Relaxed structures from a DFT study of interstitial O near the interface of orthorhombic Hf0.5Zr0.5O2(100) on amorphous SiO2

They can include metastable forms and reference structures, such as a clean host or a free molecule. Learned potentials proposed many of the starting structures, and made any amorphous part.

A periodic cell (Hf25O175Si37Zr25, charge +1, net moment 1 μB), relaxed in r2SCAN:
262
Lattice="11.3069 0 0 0.0483 11.343 0 0 0 25.8547" pbc="T T T"
O 0.717 1.091 0.049
O 1.643 9.974 0.008
O 2.902 5.96 0.125
O 4.995 7.477 0.13
O 6.723 1.057 0.213
O 7.254 8.865 0.234
O 9.313 1.929 0.254
O 0.369 6.861 0.271
O 4.846 4.055 0.398
Hf 3.347 8.887 0.621
Zr 9.126 4.146 0.931
Hf 1.101 5.037 0.964
Zr 11.28 8.789 1.008
Zr 2.444 1.921 1.066
Zr 4.701 5.768 1.302
Zr 6.813 10.666 1.311
Hf 5.966 2.805 1.395
Hf 8.282 7.415 1.373
Hf 10.44 0.716 1.474
O 2.995 10.915 1.692
O 10.935 3.64 1.794
O 6.644 6.194 1.822
O 1.801 8.301 1.84
O 4.278 1.676 1.904
O 8.728 10.869 1.851
O 7.746 3.412 2.444
O 2.058 3.509 2.462
O 9.973 8.007 2.487
O 4.176 8.073 2.542
O 0.967 1.167 2.562
O 8.944 5.68 2.56
O 5.459 10.309 2.649
O 11.05 10.311 2.607
O 3.255 5.687 2.679
O 6.546 1.211 2.789
O 0.705 6.042 2.929
O 7.494 8.689 2.921
O 5.31 4.118 2.988
O 2.986 10.78 3.037
O 9.816 1.685 3.175
Zr 0.277 2.974 3.647
Zr 2.465 7.426 3.593
Zr 7.095 5.198 3.657
Zr 9.236 9.751 3.684
Zr 4.825 0.702 3.78
Hf 3.447 4.175 4.046
Hf 10.332 6.38 3.983
Hf 5.626 8.683 3.956
Hf 8.013 1.907 4.065
Hf 1.076 11.011 4.096
O 5.815 6.604 4.432
O 3.52 2.079 4.498
O 10.304 4.302 4.516
O 1.234 8.889 4.47
O 8.083 11.163 4.55
O 9.579 8.171 5.03
O 0.457 1.408 5.107
O 7.297 3.638 5.079
O 2.76 5.9 5.128
O 5.025 10.438 5.112
O 1.699 3.636 5.244
O 8.485 5.914 5.206
O 3.938 8.17 5.212
O 10.699 10.481 5.252
O 6.182 1.367 5.352
O 4.699 4.333 5.728
O 0.192 6.589 5.707
O 6.959 8.883 5.655
O 2.458 11.15 5.651
O 9.146 2.09 5.823
Zr 2.322 1.886 6.317
Zr 9.113 4.175 6.326
Zr 4.583 6.432 6.28
Zr 0.081 8.68 6.269
Zr 6.872 10.935 6.334
Hf 8.127 7.496 6.586
Hf 3.646 9.759 6.633
Hf 10.356 0.726 6.681
Hf 5.868 2.971 6.704
Hf 1.377 5.213 6.672
O 6.441 6.288 7.095
O 1.932 8.611 7.11
O 4.152 1.801 7.199
O 10.963 4.038 7.171
O 8.693 10.895 7.192
O 0.849 1.186 7.628
O 9.899 8.014 7.633
O 7.637 3.504 7.746
O 3.164 5.726 7.7
O 5.413 10.296 7.697
O 8.787 5.763 7.843
O 4.288 8.053 7.839
O 11.045 10.278 7.823
O 2.008 3.461 7.949
O 6.542 1.226 7.99
O 0.762 6.329 8.346
O 7.515 8.629 8.313
O 5.244 4.013 8.437
O 3.061 10.887 8.356
O 9.782 1.81 8.453
Zr 6.953 5.291 8.936
Zr 2.523 7.493 8.894
Zr 9.227 9.788 8.908
Zr 4.764 0.703 8.993
Zr 0.2 2.954 8.983
Hf 10.222 6.481 9.194
Hf 1.22 10.886 9.16
Hf 5.705 8.769 9.308
Hf 7.939 1.991 9.383
Hf 3.431 4.102 9.381
O 1.208 8.821 9.638
O 5.69 6.672 9.678
O 10.311 4.415 9.829
O 3.536 2.026 10.01
O 8.293 11.333 9.983
O 0.639 1.275 10.126
O 9.616 8.209 10.236
O 2.727 5.887 10.271
O 5.144 10.523 10.286
O 7.303 3.764 10.424
O 8.416 6.037 10.408
O 10.721 10.439 10.372
O 3.899 8.268 10.539
O 6.195 1.51 10.648
O 1.609 3.604 10.649
O 7.037 9.008 10.935
O 11.319 6.6 11.029
O 4.666 4.359 11.068
O 2.248 10.88 11.123
O 9.165 2.26 11.166
Zr 2.182 1.596 11.545
Zr 9.044 4.335 11.517
Zr 4.45 6.469 11.472
Zr 0.159 8.723 11.461
Hf 9.999 0.46 11.689
Zr 6.751 11.01 11.712
Hf 1.231 5.321 11.886
Hf 8.249 7.615 11.851
Hf 5.897 3.09 12.136
O 6.391 6.441 12.158
O 1.86 8.27 12.28
Hf 3.366 9.578 12.333
O 10.87 4.036 12.538
O 0.273 1.521 12.616
O 8.475 11.16 12.619
O 3.018 5.841 12.862
O 9.91 8.227 12.884
O 3.472 0.968 12.98
O 8.781 5.861 13.009
O 10.988 10.374 12.961
O 5.2 10.409 13.119
O 6.079 1.306 13.164
O 7.444 3.86 13.229
O 4.623 7.802 13.195
O 1.89 3.294 13.306
Si 0.271 2.903 13.437
O 7.301 8.354 13.53
O 4.518 3.432 13.592
Si 6.119 7.302 13.581
Si 4.801 0.519 13.817
O 0.809 5.888 13.809
Si 10.356 9.312 14.034
Si 7.813 5.194 14.158
O 2.715 9.893 14.193
Si 3.159 3.517 14.424
Si 2.292 6.143 14.359
O 6.504 6.085 14.626
O 0.33 8.735 14.815
O 10.999 2.664 14.875
O 9.217 9.602 15.142
O 2.894 4.899 15.209
O 2.566 7.466 15.214
Si 1.894 8.946 15.2
O 4.741 0.647 15.441
O 2.862 2.349 15.506
O 8.7 4.942 15.474
O 0.335 0.242 15.96
Si 11.058 1.725 16.194
Si 4.082 1.798 16.413
O 9.546 7.309 16.396
O 9.519 1.538 16.642
O 5.078 3.081 16.587
Si 9.221 8.89 16.617
Si 9.437 5.726 16.7
O 1.792 9.544 16.72
O 10.834 4.971 17.027
Si 0.524 10.457 17.148
O 0.582 2.585 17.281
O 7.518 2.995 17.427
O 7.793 9.052 17.412
O 10.45 9.616 17.408
Si 6.044 3.485 17.82
O 3.628 1.368 17.917
Si 8.755 2.121 17.937
Si 11.15 3.776 18.095
O 8.643 5.53 18.072
O 6.087 5.071 18.172
O 0.787 11.302 18.5
O 9.814 3.073 18.73
O 8.191 0.878 18.784
Si 7.127 8.825 18.901
Si 7.355 5.722 18.985
O 5.551 2.636 19.11
O 5.531 9.039 19.222
O 0.801 4.303 19.258
O 7.312 7.285 19.311
Si 4.205 1.783 19.4
O 1.378 6.873 19.686
O 7.918 9.821 19.892
Si 0.355 10.936 20.011
Si 8.546 11.291 20.062
O 4.552 0.439 20.206
O 0.67 9.377 20.183
Si 1.226 5.393 20.339
O 10.115 11.18 20.292
O 7.529 4.909 20.364
O 3.17 8.683 20.445
O 3.304 2.634 20.463
Si 1.643 8.187 20.608
Si 4.77 8.75 20.646
O 1.094 0.554 21.033
O 2.637 5.043 21.032
O 7.871 0.666 21.342
O 5.115 4.347 21.266
O 5.266 7.378 21.355
Si 3.611 3.861 21.51
O 0.147 5.474 21.557
Si 6.662 4.519 21.662
Si 4.605 0.079 21.791
O 5.121 9.886 21.757
O 1.197 7.806 22.128
O 7.247 3.134 22.223
O 3.179 0.213 22.52
Si 1.628 0.647 22.537
Si 7.169 1.55 22.453
O 5.638 1.043 22.589
O 6.717 5.712 22.764
Si 0.503 6.482 22.778
Si 5.587 6.87 22.857
O 3.469 3.53 23.105
O 1.423 2.105 23.211
O 0.83 10.987 23.513
O 4.263 6.256 23.564
O 1.66 5.876 23.745
O 10.482 6.725 23.654
O 6.169 8.12 23.741
O 8.021 1.323 23.82
Si 2.556 2.754 24.207
Si 2.939 6.582 24.446
O 2.841 8.165 24.682
O 3.284 1.604 25.091
Si 0.669 11.024 25.1
Si 10.238 6.464 25.245
Si 5.889 8.598 25.238
Si 7.904 1.889 25.297
O 1.913 3.543 25.54
O 10.735 4.828 25.55
O 7.424 3.402 25.654
O 5.076 9.947 25.695
O 8.68 5.916 25.784
O 9.691 8.018 25.782
O 10.566 10.515 25.756

A periodic cell (Hf25O175Si37Zr25, charge +1, net moment 1 μB), relaxed in r2SCAN:
262
Lattice="11.3069 0 0 0.0483 11.343 0 0 0 25.8547" pbc="T T T"
O 9.707 8.012 0.014
O 4.988 7.609 0.148
O 11.212 10.3 0.059
O 6.77 1.027 0.179
O 2.897 5.999 0.155
O 7.297 8.831 0.219
O 9.333 1.87 0.259
O 0.35 6.794 0.311
O 4.88 4.053 0.395
O 2.489 10.894 0.368
Zr 2.488 1.896 0.923
Zr 9.114 4.134 0.912
Hf 1.082 4.963 0.888
Hf 3.566 9.208 0.918
Zr 4.708 5.805 1.224
Zr 11.307 8.626 1.2
Zr 6.858 10.645 1.297
Hf 10.487 0.643 1.431
Hf 5.967 2.752 1.369
Hf 8.259 7.404 1.396
O 8.848 10.751 1.744
O 4.286 1.575 1.801
O 10.921 3.652 1.766
O 6.63 6.18 1.819
O 1.882 8.398 1.834
O 7.751 3.329 2.421
O 2.072 3.474 2.384
O 5.316 10.175 2.447
O 1 1.165 2.482
O 8.929 5.63 2.564
O 9.933 7.943 2.575
O 4.215 7.968 2.578
O 3.343 5.598 2.672
O 11.099 10.268 2.724
O 6.559 1.061 2.751
O 0.723 5.987 2.911
O 7.49 8.742 2.911
O 5.341 3.981 3.009
O 2.961 10.888 3.002
O 9.846 1.621 3.126
Zr 2.502 7.242 3.528
Zr 0.289 2.972 3.592
Zr 7.087 5.122 3.649
Zr 4.741 0.613 3.679
Zr 9.301 9.722 3.73
Hf 5.654 8.611 3.946
Hf 8.02 1.846 4.036
Hf 3.472 4.087 4.033
Hf 10.328 6.313 4.012
Hf 1.162 11.142 4.042
O 5.86 6.54 4.428
O 0.863 8.237 4.447
O 1.938 9.202 4.412
O 3.503 2.028 4.451
O 10.289 4.235 4.487
O 8.136 11.126 4.535
O 5.009 10.361 5.005
O 0.442 1.434 5.093
O 7.308 3.574 5.072
O 2.734 5.847 5.126
O 9.535 8.14 5.088
O 1.701 3.608 5.218
O 8.476 5.856 5.202
O 6.17 1.304 5.315
O 4.044 8.059 5.27
O 10.841 10.388 5.295
O 6.954 8.85 5.649
O 4.697 4.273 5.714
O 2.489 11.225 5.722
O 9.142 2.028 5.802
O 11.324 6.421 5.819
Zr 2.312 1.878 6.33
Zr 9.114 4.123 6.32
Zr 4.575 6.357 6.302
Zr 6.853 10.893 6.307
Zr 11.287 8.601 6.404
Hf 8.089 7.444 6.584
Hf 3.596 9.697 6.564
Hf 10.354 0.666 6.669
Hf 5.878 2.901 6.682
Hf 1.351 5.152 6.678
O 6.431 6.248 7.102
O 1.892 8.545 7.06
O 4.145 1.791 7.195
O 10.953 3.945 7.171
O 8.682 10.831 7.164
O 0.833 1.144 7.636
O 5.366 10.261 7.624
O 7.633 3.454 7.74
O 3.142 5.679 7.706
O 9.838 7.966 7.685
O 8.774 5.708 7.848
O 4.244 8.017 7.864
O 11.004 10.234 7.873
O 6.528 1.176 7.97
O 1.985 3.427 7.954
O 7.477 8.601 8.303
O 5.243 3.982 8.421
O 0.739 6.301 8.357
O 3.039 10.815 8.358
O 9.761 1.746 8.45
Zr 6.941 5.244 8.938
Zr 2.501 7.455 8.899
Zr 9.169 9.767 8.939
Zr 4.733 0.655 8.96
Zr 0.174 2.903 8.988
Hf 10.199 6.43 9.216
Hf 1.209 10.858 9.174
Hf 5.674 8.731 9.285
Hf 7.918 1.957 9.377
Hf 3.428 4.067 9.368
O 1.192 8.794 9.635
O 5.682 6.634 9.676
O 10.292 4.372 9.831
O 3.508 1.984 9.977
O 8.231 11.3 9.953
O 0.604 1.237 10.154
O 9.6 8.175 10.246
O 5.147 10.486 10.25
O 2.72 5.854 10.269
O 7.294 3.731 10.433
O 8.403 6.001 10.42
O 10.689 10.409 10.396
O 3.885 8.231 10.548
O 6.169 1.487 10.633
O 1.6 3.572 10.644
O 7.028 8.975 10.923
O 11.303 6.566 11.037
O 4.655 4.32 11.058
O 2.252 10.861 11.129
O 9.153 2.224 11.165
Zr 2.183 1.582 11.541
Zr 9.035 4.304 11.531
Zr 4.449 6.435 11.467
Zr 0.135 8.693 11.464
Hf 10.029 0.448 11.714
Zr 6.746 10.986 11.686
Hf 1.233 5.294 11.883
Hf 8.236 7.595 11.856
Hf 5.903 3.07 12.135
O 6.383 6.417 12.163
O 1.838 8.243 12.282
Hf 3.358 9.536 12.326
O 10.867 4.013 12.536
O 8.478 11.121 12.585
O 0.287 1.508 12.655
O 3.014 5.83 12.858
O 9.896 8.219 12.895
O 3.49 1.008 12.968
O 8.779 5.845 13.013
O 10.999 10.358 12.976
O 6.102 1.289 13.15
O 5.179 10.408 13.094
O 7.452 3.845 13.244
O 4.614 7.785 13.191
O 1.902 3.307 13.286
Si 0.289 2.905 13.449
O 7.287 8.337 13.533
O 4.538 3.443 13.593
Si 6.106 7.282 13.583
Si 4.81 0.521 13.796
O 0.804 5.875 13.803
Si 10.353 9.302 14.044
Si 7.812 5.189 14.169
O 2.704 9.886 14.177
Si 3.169 3.525 14.41
Si 2.285 6.139 14.353
O 6.49 6.067 14.629
O 0.323 8.721 14.828
O 11.05 2.709 14.904
O 9.219 9.618 15.149
O 2.896 4.9 15.204
O 2.563 7.463 15.206
Si 1.89 8.942 15.194
O 4.767 0.675 15.418
O 2.859 2.349 15.481
O 8.698 4.991 15.497
O 0.376 0.284 15.982
Si 11.073 1.755 16.212
Si 4.1 1.829 16.378
O 9.55 7.353 16.441
O 5.048 3.156 16.539
O 9.517 1.556 16.597
Si 9.238 8.94 16.639
Si 9.431 5.768 16.731
O 1.812 9.552 16.708
O 10.818 4.992 17.049
Si 0.572 10.49 17.158
O 0.553 2.607 17.337
O 7.497 3.065 17.298
O 7.811 9.126 17.433
O 10.477 9.676 17.405
Si 6.043 3.576 17.747
Si 8.692 2.153 17.849
O 3.675 1.384 17.88
Si 11.082 3.792 18.125
O 6.108 5.151 18.147
O 8.652 5.578 18.116
O 0.892 11.311 18.517
O 8.06 0.922 18.669
O 9.725 3.081 18.699
Si 7.092 8.897 18.898
O 5.574 2.733 19.044
Si 7.35 5.797 19.008
O 5.475 9.05 19.16
Si 4.264 1.835 19.341
O 0.661 4.309 19.344
O 7.319 7.366 19.321
O 1.271 6.891 19.676
O 7.801 9.94 19.91
Si 8.444 0.051 19.969
Si 0.314 10.933 19.979
O 4.722 0.521 20.138
O 0.535 9.353 20.101
O 10.07 11.254 20.073
O 3.303 2.652 20.378
O 7.497 5.022 20.413
Si 1.157 5.426 20.362
O 3.087 8.727 20.367
Si 1.56 8.223 20.558
Si 4.693 8.779 20.576
O 2.625 5.093 20.92
O 0.985 0.419 21.147
O 5.088 4.376 21.172
O 7.978 0.872 21.256
O 5.184 7.417 21.315
Si 3.582 3.906 21.4
Si 4.696 0.134 21.714
Si 6.594 4.593 21.676
O 0.173 5.519 21.653
O 5.067 9.906 21.685
O 1.142 7.912 22.102
O 7.197 3.23 22.273
O 3.269 0.391 22.371
Si 7.233 1.634 22.428
Si 1.701 0.635 22.557
O 5.75 1.014 22.566
O 6.525 5.755 22.81
Si 0.472 6.609 22.816
Si 5.482 6.995 22.849
O 3.41 3.661 23.002
O 1.416 2.12 23.141
O 4.112 6.625 23.619
O 10.428 6.814 23.674
O 6.192 8.205 23.694
O 1.24 10.922 23.692
O 8.098 1.371 23.779
O 1.616 6.144 23.855
Si 2.539 2.844 24.094
Si 2.847 6.88 24.618
O 3.346 1.736 24.946
O 2.687 8.428 25.085
Si 5.931 8.657 25.201
Si 7.944 1.87 25.277
Si 10.207 6.471 25.254
Si 1.172 11.115 25.276
O 1.901 3.591 25.441
O 10.689 4.811 25.486
O 7.448 3.378 25.639
O 5.235 10.066 25.623
O 0.65 1.242 25.817
O 8.655 5.924 25.791

A periodic cell (Hf25O175Si37Zr25, charge +1, net moment 1 μB), relaxed in r2SCAN:
262
Lattice="11.3069 0 0 0.0483 11.343 0 0 0 25.8547" pbc="T T T"
O 2.883 5.974 0.112
O 4.967 7.569 0.121
O 11.191 10.268 0.058
O 6.731 1.031 0.16
O 7.273 8.834 0.209
O 9.313 1.872 0.281
O 0.321 6.763 0.273
O 2.474 10.84 0.328
O 4.871 4.088 0.375
Hf 3.492 9.087 0.796
Zr 9.114 4.119 0.937
Hf 1.079 4.97 0.915
Zr 2.466 1.856 0.98
Zr 11.243 8.577 1.187
Hf 5.957 2.796 1.344
Zr 4.652 5.802 1.267
Zr 6.795 10.657 1.291
Hf 10.459 0.605 1.431
Hf 8.213 7.384 1.374
O 1.833 8.26 1.73
O 8.765 10.758 1.725
O 4.304 1.623 1.833
O 10.924 3.701 1.818
O 6.59 6.19 1.826
O 2.05 3.417 2.443
O 7.718 3.383 2.432
O 0.924 1.076 2.492
O 5.286 10.282 2.543
O 8.892 5.636 2.573
O 9.858 7.933 2.555
O 4.175 7.98 2.568
O 6.627 1.131 2.718
O 3.218 5.616 2.652
O 2.628 10.191 2.723
O 10.961 10.228 2.7
O 0.688 6.119 2.93
O 7.411 8.74 2.887
O 5.299 4.054 2.989
O 9.821 1.64 3.11
O 3.009 11.294 3.345
Zr 0.281 2.896 3.614
Zr 2.42 7.349 3.574
Zr 7.057 5.162 3.659
Zr 9.18 9.705 3.718
Zr 4.919 0.731 3.752
Hf 8.045 1.897 4.042
Hf 3.445 4.123 4.039
Hf 10.299 6.323 4.014
Hf 5.596 8.681 3.959
Hf 1.029 10.914 4.098
O 5.814 6.606 4.439
O 3.588 2.065 4.528
O 10.315 4.251 4.506
O 1.18 8.786 4.474
O 8.074 11.155 4.527
O 0.456 1.357 5.083
O 7.308 3.613 5.07
O 2.748 5.869 5.113
O 9.554 8.129 5.052
O 5.027 10.446 5.087
O 1.697 3.587 5.229
O 8.47 5.873 5.217
O 3.918 8.163 5.216
O 6.231 1.364 5.343
O 10.677 10.428 5.3
O 6.962 8.877 5.638
O 4.71 4.331 5.716
O 0.155 6.532 5.732
O 9.166 2.059 5.799
O 2.363 11.076 5.769
Zr 2.317 1.833 6.31
Zr 9.113 4.141 6.324
Zr 4.571 6.42 6.274
Zr 0.068 8.634 6.299
Zr 6.869 10.925 6.342
Hf 8.11 7.471 6.592
Hf 3.635 9.738 6.641
Hf 10.361 0.694 6.684
Hf 5.859 2.952 6.697
Hf 1.372 5.17 6.67
O 6.426 6.274 7.097
O 1.925 8.568 7.117
O 4.151 1.768 7.194
O 10.96 4.005 7.172
O 8.686 10.875 7.191
O 0.839 1.173 7.642
O 9.884 7.988 7.646
O 7.63 3.481 7.736
O 3.157 5.702 7.693
O 5.411 10.278 7.691
O 8.779 5.738 7.846
O 4.283 8.03 7.845
O 11.037 10.253 7.847
O 2.008 3.432 7.941
O 6.537 1.207 7.988
O 0.757 6.299 8.348
O 7.505 8.612 8.307
O 9.771 1.792 8.45
O 5.24 3.99 8.432
O 3.066 10.852 8.391
Zr 6.948 5.271 8.935
Zr 2.515 7.47 8.893
Zr 9.217 9.771 8.919
Zr 4.76 0.684 8.998
Zr 0.196 2.931 8.983
Hf 10.217 6.458 9.197
Hf 1.217 10.869 9.172
Hf 5.7 8.752 9.308
Hf 7.934 1.974 9.382
Hf 3.426 4.083 9.374
O 1.207 8.804 9.646
O 5.692 6.654 9.679
O 10.303 4.395 9.828
O 3.525 2.009 10.001
O 8.279 11.318 9.974
O 0.619 1.255 10.142
O 9.615 8.191 10.24
O 2.727 5.867 10.27
O 5.146 10.503 10.29
O 7.3 3.75 10.426
O 8.413 6.022 10.411
O 10.713 10.42 10.384
O 3.897 8.248 10.537
O 6.188 1.498 10.645
O 1.603 3.589 10.641
O 7.042 8.995 10.928
O 11.316 6.585 11.03
O 4.665 4.342 11.062
O 2.249 10.873 11.134
O 9.159 2.246 11.17
Zr 2.182 1.588 11.546
Zr 9.043 4.324 11.52
Zr 4.453 6.451 11.467
Zr 0.158 8.707 11.467
Hf 10.016 0.456 11.697
Zr 6.758 11 11.708
Hf 1.235 5.309 11.882
Hf 8.252 7.607 11.852
Hf 5.904 3.087 12.138
O 6.391 6.435 12.159
O 1.861 8.259 12.284
Hf 3.375 9.562 12.326
O 10.871 4.031 12.535
O 0.28 1.519 12.636
O 8.485 11.145 12.61
O 3.02 5.838 12.859
O 9.907 8.229 12.892
O 3.489 0.997 12.973
O 8.784 5.859 13.01
O 11.001 10.371 12.966
O 5.198 10.416 13.117
O 6.098 1.306 13.159
O 7.449 3.862 13.242
O 4.623 7.802 13.186
O 1.897 3.308 13.29
Si 0.28 2.909 13.441
O 7.299 8.354 13.527
O 4.529 3.445 13.591
Si 6.116 7.302 13.577
Si 4.812 0.53 13.808
O 0.808 5.891 13.801
Si 10.361 9.316 14.039
Si 7.815 5.203 14.165
O 2.717 9.899 14.179
Si 3.163 3.53 14.413
Si 2.291 6.15 14.352
O 6.497 6.087 14.625
O 0.334 8.736 14.819
O 11.026 2.696 14.888
O 9.228 9.625 15.148
O 2.892 4.907 15.204
O 2.572 7.473 15.204
Si 1.901 8.953 15.19
O 4.764 0.683 15.43
O 2.857 2.357 15.488
O 8.697 4.993 15.492
O 0.365 0.277 15.979
Si 11.06 1.748 16.201
Si 4.096 1.837 16.389
O 9.553 7.353 16.433
O 5.05 3.158 16.548
O 9.509 1.554 16.606
Si 9.242 8.94 16.635
Si 9.433 5.769 16.725
O 1.819 9.557 16.707
O 10.822 4.995 17.04
Si 0.573 10.487 17.158
O 0.555 2.603 17.312
O 7.498 3.067 17.323
O 7.814 9.126 17.427
O 10.482 9.668 17.408
Si 6.04 3.578 17.759
O 3.666 1.398 17.893
Si 8.699 2.16 17.864
Si 11.099 3.792 18.106
O 6.104 5.157 18.143
O 8.652 5.578 18.109
O 0.896 11.306 18.518
O 8.074 0.934 18.695
O 9.745 3.09 18.698
Si 7.098 8.896 18.893
Si 7.35 5.797 19.001
O 5.561 2.744 19.059
O 5.481 9.053 19.159
O 0.711 4.302 19.305
O 7.324 7.365 19.317
Si 4.255 1.84 19.358
O 1.308 6.882 19.671
O 7.812 9.935 19.905
Si 8.459 0.042 19.981
Si 0.33 10.928 19.984
O 4.71 0.52 20.146
O 0.557 9.35 20.116
O 10.084 11.241 20.082
Si 1.171 5.414 20.346
O 3.3 2.645 20.412
O 7.488 5.009 20.399
O 3.098 8.723 20.395
Si 1.572 8.209 20.57
Si 4.707 8.778 20.578
O 2.614 5.076 20.965
O 1.002 0.428 21.144
O 5.084 4.364 21.214
O 7.992 0.842 21.28
O 5.205 7.412 21.301
Si 3.577 3.893 21.444
O 0.136 5.503 21.598
Si 4.697 0.131 21.722
Si 6.604 4.581 21.675
O 5.085 9.906 21.686
O 1.13 7.873 22.103
O 7.22 3.219 22.262
O 3.273 0.37 22.398
Si 7.242 1.624 22.434
Si 1.702 0.625 22.566
O 5.751 1.019 22.566
O 6.556 5.752 22.801
Si 0.445 6.56 22.787
Si 5.489 6.972 22.832
O 3.409 3.635 23.047
O 1.42 2.101 23.176
O 4.111 6.561 23.569
O 10.405 6.754 23.652
O 6.167 8.192 23.688
O 1.211 10.905 23.682
O 8.101 1.367 23.79
O 1.596 6.05 23.802
Si 2.534 2.822 24.143
Si 2.83 6.796 24.545
O 3.336 1.715 25.002
O 2.653 8.358 24.966
Si 10.184 6.422 25.235
Si 5.914 8.634 25.197
Si 7.931 1.866 25.286
Si 1.138 11.093 25.266
O 1.889 3.56 25.499
O 10.679 4.771 25.492
O 7.439 3.376 25.641
O 5.19 10.026 25.642
O 0.631 1.214 25.824
O 8.635 5.889 25.793
O 9.676 7.975 25.837
